{"compound": "Ca2PI", "space_group": "R3m", "method": "DFT-r2SCAN", "enthalpy of formation [eV per atom]": -1.6}
{"compound": "Co₂Ge₂Zn", "space_group": "P-3m1", "method": "DFT-PBEsol", "enthalpy of formation [eV per atom]": -0.2}
{"compound": "Al₂S₄Sr", "space_group": "I422", "method": "rev-vdW-DF2", "enthalpy of formation [eV per atom]": -1.6}
{"compound": "orthorhombic S₃Sb₂", "method": "SCAN+rVV10", "enthalpy of formation [eV per atom]": -0.3, "measured": "formation enthalpy -36 kcal/mol (298 K)"}
{"compound": "BaSr2Zn", "space_group": "I4/mmm", "method": "optB86b-vdW", "remark": "doubtful: it includes the strain energy of another functional's geometry", "enthalpy of formation [eV per atom]": -0.1}
{"compound": "Au2CuSiTe4", "space_group": "I-4", "method": "r2SCAN+D3(BJ)-ATM+SOC", "remark": "doubtful: it includes the strain energy of another functional's geometry", "enthalpy of formation [eV per atom]": 0.0}
{"compound": "CSc₃", "space_group": "P6₃/mcm", "method": "DFT-r2SCAN", "enthalpy of formation [eV per atom]": -0.3}
{"compound": "GeSi3", "space_group": "Cmme", "method": "r2SCAN+rVV10", "remark": "doubtful: it includes the strain energy of another functional's geometry", "enthalpy of formation [eV per atom]": 0.1}
{"compound": "ordered Sn₀.₅Ge₀.₅S₂", "space_group": "Cmmm", "method": "DFT-PBEsol", "enthalpy of formation [eV per atom]": -0.2}
{"compound": "MgAl2Te4", "space_group": "P-42m", "method": "DFT-r2SCAN", "enthalpy of formation [eV per atom]": -0.7}
{"compound": "CdHgSeTe", "space_group": "P-6m2", "method": "r2SCAN+rVV10", "enthalpy of formation [eV per atom]": -0.3}
{"compound": "AsPdSr", "space_group": "P6₃/mmc", "method": "r2SCAN+SOC", "enthalpy of formation [eV per atom]": -1.1}